Computed values

We ran TASK on a Ga vacancy with added H near the interface of amorphous HfO2 on amorphous InGa3Zn2O8 (3.0 Å into the amorphous InGa3Zn2O8 from interface 1) (remark: one site in one model; a metastable level in HSE06; the glass itself may hold the carrier; the passivant doesn't stay bonded at the defect; includes a wider rearrangement of the stack; its depth differs with its charge; the same calculation in HSE06 missed its lab check) and found that its (+1/0) charge transition level above the VBM of amorphous InGa$_{3}$Zn$_{2}$O$_{8}$ is 1.73 eV.
We ran HSE06 ΔSCF on r²SCAN+rVV10 geometries on a Cl atom (bonded to Hf, and to Hf of the surface; one of 2 alike) of intact adsorbed HfCl4 on pristine ($\bar{1}$11) facet of m-HfO$_{2}$ (0.76 nm⁻² coverage) (remark: its lab check passed, but had no case like this; partly dissociated, with a bond stretched by over 18%) and found that its Cl 2p3/2 core-electron binding energy (CEBE) from the adsorbate-free substrate's vacuum level on a scale anchored to one measured line is 203.81 eV.
When an intermediate of the gas-phase ligand exchange MoOCl4 + Al(C2H5)3 → MoO(C2H5)Cl3 + Al(C2H5)2Cl (singlet, with both the old and the new bonds, off the path) is calculated with ωB97X-D3(BJ), the entropy relative to the separated reactants at 298 K and 1 bar is -192.3 J/(mol K), the length of the additional Mo-H bond between the two reactants is 2.27 Å, the MBO of the extra Mo–H bond between the two reactants is 0.13 and the total Hirshfeld charge of the reactant 1 fragment is 0.19 e.
We ran r²SCAN+rVV10//rev-vdW-DF2 on the rearrangement of Ti(NH)F$_{3}$* into Ti(HF)NF$_{2}$* on the N/Ti termination of TiN(100) (remark: the same calculation in rev-vdW-DF2 missed its lab check) and found that its forward barrier E$_{a}$,fwd, referenced to the adsorbed reactant is 2.65 eV.
When wurtzite AlN with 41.7% Y on the cation sublattice (fully relaxed, one Al$_{28}$Y$_{20}$N$_{48}$ SQS, uniform switching through the layered hexagonal (P6_3/mmc) structure) is calculated with DFT-PBEsol (remark: the same calculation in r2SCAN+rVV10 missed its lab check; real films switch at far lower fields), the intrinsic E$_{c}$ from the steepest slope of the path (forward) is 12.6 MV/cm and the homogeneous-switching coercive field from the path's steepest slope, backward is 15.5 MV/cm.
When the reaction Si-CH3 + H2O → Si-OH + CH4 of one molecule with one Si-CH3 bond in hydrogenated amorphous silicon carbonitride (SiCN:H) with 39% H (modelled as Si36N22C28H54) (at one 1.87 Å bond picked as typical, with the attacked Si bonded to 2 N and 2 C, and the leaving C to 3 H and 1 Si at angles of 110°, 111° and 113° to the bond) is calculated with rev-vdW-DF2 on r²SCAN+rVV10 geometries (remark: not checked against measurements; the glass is a bond-switching model), the energy of the pre-reaction complex relative to the gas-phase molecule and the bare glass is -0.59 eV.
When an O atom (bonded to 3 Ga; 3.18 Å from the defect) at an O vacancy holding one H (charge +1; as H on metal; the missing O was bonded to 3 Ga; nearest metals Ga at 1.7 Å, Ga at 2.5 Å, Ga at 2.6 Å, Ga at 3.6 Å and Ga at 3.6 Å) in amorphous Ga2O3 is calculated with HSE06 on r²SCAN geometries (remark: such values missed their lab check; a learned potential made the glass; includes a lasting rearrangement of the glass; the sign means little, as η is near 1), the C_Q(¹⁷O) is 3.68 MHz.
We ran RPBE//r²SCAN+rVV10 on the reaction IiPr → C9H15N2* + H* (by C-H scission; IiPr = 1,3-diisopropylimidazol-2-ylidene) on clean Ru(0001) surface (in-plane cell area 1.01 nm²) (remark: not checked against measurements) and found that its ΔE$_{rxn}$ (separated reactants → adsorbed products, surface annealed) is 0.00 eV.
We ran LAK on r²SCAN geometries on an O atom (bonded to 2 Ga and 1 Zn; 2.67 Å from the defect) at an O vacancy holding one H (charge +1; as H on metal; the missing O was bonded to 1 In, 2 Ga and 1 Zn; nearest metals Ga at 1.8 Å, In at 2.0 Å, Ga at 2.5 Å, Zn at 2.6 Å and Ga at 3.7 Å) in amorphous In-Ga-Zn-O (In:Ga:Zn = 1:2:1) (remark: such values missed their lab check; a learned potential made the glass) and found that its C_Q(¹⁷O) is 4.74 MHz.
We ran ωB97M-V//ωB97X-D3(BJ) on the gas-phase ion-pair formation e⁻ + Ru(allyl)(CO) → Ru(CO)⁺ + allyl⁻ + e⁻ (remark: not checked against measurements) and found that its thermochemical onset at 0 K is 9.76 eV.
When a single gas-phase pair of neutral Zr and Os atoms (lowest state found, impact parameter b = 0, vs. E$_{cm}$) is calculated with scalar-relativistic PBE0 (remark: not checked against measurements), the r$_{min}$ at 300 eV is 0.941 Å, the r$_{min}$ at 1000 eV is 0.710 Å and the r$_{min}$ at 3000 eV is 0.522 Å.
When a C atom (in C10H24MoN3; bonded to N and 3 C; one of 2 alike) of the adsorbed product of the step Si-H* + Mo(NtBu)2(NMe2)2 → Si-Mo(NtBu)2(NMe2)* + HNMe2 on (2×1)-reconstructed Si(100) surface with each dimer atom capped by one H (0.85 nm⁻² coverage) is calculated with HSE06 ΔSCF on r²SCAN+rVV10 geometries (remark: not checked against measurements; the product may have lower forms), the core-level C 1s binding-energy shift (relative to C bonded to N and 3 C in gaseous Mo(NtBu)2(NMe2)2) is -0.30 eV.
When NCO⁻ formation from Se(NCO)$_{2}$ by gas-phase DEA with loss of neutral Se(NCO) is calculated with CCSD(T)//ωB97X-D3(BJ) (remark: not checked against measurements), the thermochemical onset at 0 K is -1.07 eV.
When the intermediate in the aqueous oxidation of the Si-H bond of Si(GeH3)F2-H (a cluster model of SiGe) by H2O2 (3 further explicit waters, etchant at 1 mol/L, multistep oxidation; at this point: adduct) is calculated with B3LYP-D4/C-PCM, the Si–H(leaving group) distance is 1.479 Å, the length of the new Si-O bond is 1.837 Å and the bond angle between the newly attached and departing groups is 91 deg.
When the reaction CHCHCHCHCH* → CHCHCCHCH* + H* on Mo(110) is calculated with rev-vdW-DF2 (remark: this method missed its lab check), the forward barrier E$_{a}$,fwd, referenced to the adsorbed reactant is 0.43 eV.
When gaseous GaCl(OH)2 (name: chlorodihydroxogallium) is calculated with binary-encounter-Bethe (BEB) theory on Hartree-Fock orbitals with an ωB97M-V threshold (remark: not checked against measurements), the total ionisation cross section σ$_{ion}$ for 100 eV electrons is 8.70 Å², the total ionisation cross section σ$_{ion}$ for 200 eV electrons is 7.42 Å², the total ionisation cross section σ$_{ion}$ for 500 eV electrons is 4.71 Å² and the total ionisation cross section σ$_{ion}$ for 1000 eV electrons is 2.99 Å².